DFT results

We ran TASK on a Ga dangling bond with three N back-bonds and added NH2 near the SiO2 interface on the polar faces of Al0.25Ga0.75N (0.6 Å from interface 1 on the Al0.25Ga0.75N side, metal-face Al0.25Ga0.75N(0001) in contact with SiO2) (remark: one site in one model; a lower structure may be missing; the passivant also bonds to other atoms; its depth differs with its charge; the same calculation in HSE06 missed its lab check) and found that its E(+2/0) − EV, with EV of Al0.25Ga0.75N is 0.04 eV.